Simulation summary

Q: What does HSE give for tetragonal FePd2Ni (#123)?
A: The calculated band-gap energy is 0.00 eV.